DFT results

At the r2SCAN level, a vacancy of Y in cubic Y2O3 in Ia-3 (in its lowest form at each charge) (remark: the supercell may bias an open shell's anisotropy; not checked against measurements) shows a lowest principal value of the force dipole tensor at defect charge q = 0 (positive when it dilates the crystal) of -4.0 eV, a middle principal value of the elastic dipole tensor Pij at q = 0 (positive = expands the crystal) of 6.9 eV and a largest principal value of the elastic dipole tensor in charge state 0 (positive for lattice expansion) of 9.4 eV.
According to HSE06, the P-O pair (P_Si–O_i) in alpha-quartz SiO2 in P3_221 (in its lowest form at each charge) (remark: the supercell may bias an open shell's anisotropy; not checked against measurements) has a lowest principal value of the force dipole tensor at defect charge q = 0 (positive when it dilates the crystal) of -0.6 eV, a middle principal value of the elastic dipole tensor Pij at q = 0 (positive = expands the crystal) of 0.9 eV and a largest principal value of the elastic dipole tensor in charge state 0 (positive for lattice expansion) of 2.1 eV.
According to r2SCAN, a B atom occupying a Ge lattice site (B_Ge) in alpha-quartz GeO2 (in its lowest form at each charge) (remark: the supercell may bias an open shell's anisotropy; not checked against measurements) has a lowest principal value of the force dipole tensor at defect charge q = 0 (positive when it dilates the crystal) of -5.8 eV, a middle principal value of the elastic dipole tensor Pij at q = 0 (positive = expands the crystal) of -3.2 eV and a largest principal value of the elastic dipole tensor in charge state 0 (positive for lattice expansion) of 1.0 eV.
At the r2SCAN level, a Cr atom occupying a B lattice site (Cr_B) in cubic BN (in its lowest form at each charge) (remark: not checked against measurements) shows a minimum eigenvalue of the elastic dipole tensor P(q = -1), electron chemical potential at the VBM (positive for a defect that expands the host) of 24.7 eV, a middle principal elastic dipole moment at charge -1, Fermi level at VBM (sign convention: positive expands the crystal) of 30.7 eV and a maximum principal elastic dipole, charge -1, EF − E_VBM = 0 (positive for expansion) of 30.7 eV.